Calculated properties

VO₃H (Pnma)
functional: r2SCAN+rVV10
total magnetic moment per atom: 0.00 μB per atom

LuNaF₄ (P3)
functional: r2SCAN
ΔEf: -3.95 eV atom⁻¹

Ti₃B₂N₂ (R3̄m)
functional: PBE
total magnetic moment per atom: 0.00 μB per atom

MoUC₂ (Pnma)
functional: r2SCAN
ΔEf: -0.38 eV atom⁻¹